## hexagonal TiB2(10-12)/monoclinic Zn3Mo2O9(101) interface
r2SCAN+rVV10 with HSE06 band edges results
remark: this method failed a lab check: a barrier's change between two metals on one substrate
electron injection barrier: 1.16 eV
hole injection barrier: 3.24 eV

## hexagonal Sr(10-11)/hexagonal SrAgP(10-10) interface, coincidence cell 2
r2SCAN+rVV10 with HSE06 band edges results
remark: this method failed a lab check: a barrier's change between two metals on one substrate
electron injection barrier: 0.734 eV
hole injection barrier: 0.209 eV

## Y on top of ZnS(110)
r2SCAN with HSE06 band edges results
remark: this method failed a lab check: a barrier's change between two contacts on one III–V crystal; this method failed a lab check: a barrier's change between two nitrides or other such compounds on Si or Ge
electron injection barrier: 1.10 eV
hole injection barrier: 2.26 eV

## TiS2/monolayer PtS2 junction
r2SCAN+rVV10 with HSE06 band edges results
remark: this method failed a lab check: a barrier's change between two contacts, against spectra
electron injection barrier: 1.52 eV
hole injection barrier: 1.13 eV

## cubic LuRh2(100)/Ruddlesden-Popper Ca3Ti2O7(100) interface
r2SCAN+rVV10 with HSE06 band edges results
remark: this method failed a lab check: a barrier's change between two metals on one substrate
electron injection barrier: 0.491 eV
hole injection barrier: 3.54 eV

## Im-3m Nb(100) on I-4 ZnGa2S4(100)
r2SCAN+rVV10 with HSE06 band edges results
remark: this method failed a lab check: a barrier's change between two metals on one substrate
electron injection barrier: 1.62 eV
hole injection barrier: 1.96 eV

## cubic HoTl(100)/tetragonal Ba2PbO4(001) interface
r2SCAN+rVV10 with HSE06 band edges results
remark: this method failed a lab check: a barrier's change between two metals on one substrate; 4f levels left out
electron injection barrier: -0.182 eV
hole injection barrier: 2.59 eV

## hexagonal Tb(10-10)/hexagonal Si3N4(10-10) interface
r2SCAN+rVV10 with HSE06 band edges results
remark: this method failed a lab check: a barrier's change between two metals on one substrate; 4f levels left out
electron injection barrier: 3.40 eV
hole injection barrier: 2.39 eV

## Pm-3m CoAl(100) on P-43m Cu3NbSe4(100), fit 2
r2SCAN+rVV10 with HSE06 band edges results
remark: this method failed a lab check: a barrier's change between two metals on one substrate
electron injection barrier: 0.701 eV
hole injection barrier: 1.45 eV

## fcc Pt(100)/spinel Co3O4(100) interface
r2SCAN+rVV10 with HSE06 band edges results
remark: this method failed a lab check: a barrier's change between two metals on one substrate
electron injection barrier: 1.47 eV
hole injection barrier: 1.74 eV

## cubic HfC(100)/wurtz-stannite AgCd2GaS4(100) interface, coincidence cell 2
r2SCAN+rVV10 with HSE06 band edges results
remark: this method failed a lab check: a barrier's change between two metals on one substrate
electron injection barrier: 0.831 eV
hole injection barrier: 1.39 eV

## monolayer MoS2 on TaS2
r2SCAN+rVV10 with HSE06 band edges results
remark: this method failed a lab check: a barrier's change between two contacts, against spectra
electron injection barrier: 1.72 eV
hole injection barrier: 0.362 eV